At the r²SCAN level, Zn3Sc3N5 (space group P63/mmc) shows a density of 5.32 g/cm³, an energy above competing phases of 10 meV/atom and a cohesive energy of 4.86 eV/atom.
According to r2SCAN+rVV10, Na10H(CH3)(CN2)4 (space group P-1) has a density of 2.07 g/cm³, an energy above competing phases of 36 meV/atom and a cohesive energy of 4.10 eV/atom.
At the r²SCAN level, BaLu2O4 (space group Pnma) shows a density of 8.82 g/cm³, an energy above competing phases of -1 meV/atom and a cohesive energy of 6.73 eV/atom.
According to r2SCAN+rVV10, K19BaO(CN2)8F3 (space group C2) has a density of 2.46 g/cm³, an energy above competing phases of 23 meV/atom and a cohesive energy of 4.40 eV/atom.
According to r2SCAN+rVV10, cubic barium stannate has a density of 7.23 g/cm³, an energy above competing phases of -41 meV/atom and a cohesive energy of 5.41 eV/atom. In experiments on BaSnO3 (Pm-3m), the density is 7.24 g/cm³.
According to r2SCAN+rVV10, Ge2AsTe3 (space group Immm) has a density of 6.52 g/cm³, an energy above competing phases of 109 meV/atom, a cohesive energy of 3.06 eV/atom and a states at Fermi level of 0.46 per eV per atom.
At the r2SCAN+rVV10 level, Y5CdSi6Te18 (space group P321) shows a density of 5.11 g/cm³, an energy above competing phases of 32 meV/atom, a cohesive energy of 4.00 eV/atom and a states at Fermi level of 0.38 per eV per atom.
According to r²SCAN, La2Bi4Al3Ir3O18 (space group P-3) has a density of 9.76 g/cm³, an energy above competing phases of 121 meV/atom and a cohesive energy of 5.33 eV/atom.